Calculated properties

compound & system & method & remark & substitutional titanium–rhodium vacancy pair energy relative to the most stable titanium state there [eV] \\
\hline
Ti diffusion along the coincidence interface of Rh(111) with Ti-terminated TiN(111) & commensurate 16:13 interface supercell, rotated 13.9°, TiN strained -0.4%/-0.4% & PBEsol & the same calculation in r2SCAN missed its lab check; an idealized interface; metastable, as the host can rebuild around the defect & 1.53 \\